Calculated properties

DFT (PBEsol) gives Ti3Co3GeSi2 (space group P-6) an atomic volume of 12.8 A^3/atom.
DFT (PBEsol) predicts that Zn2ZrTiO6 (space group C2/m) has a formation energy of -2.52 eV atom⁻¹.
PET-MAD-S 1.6+D3(BJ) (machine-learned potential) predicts that Ge2HfSi3N8 (space group Pm) has a formation energy of -0.95 eV atom⁻¹.
DFT (PBEsol) predicts that the (001) surface of CoPdSi2 (space group P21) (4.6 Å film) has an average nearest-neighbor distance ⟨dNN⟩ of 2.326 Å, a distance between the top and bottom atomic planes of the slab of 2.943 Å and a minimum interatomic distance of 2.287 Å.
r2SCAN meta-GGA gives the (100) surface plane of GeSi2C2Sn (space group I-4m2) (6.9-Å-thick slab) a calculated Eg of 0.00 eV.
DFT (PBE) gives In3P2As (space group Imm2) a calculated min. direct gap of 0.373 eV.
DFT (PBEsol) predicts that the (0001) surface plane of lonsdaleite (carbon) (slab thickness 8.3 Å, H-passivated) has an E_vac − E_VBM of 3.34 eV.
DFT (PBEsol) gives neutral Ge(Sn) in Sn2GeSiO8 (space group C2) (24-atom cell, chemical potentials of the pure elements) (remark: doubtful) an E_form of -0.89 eV.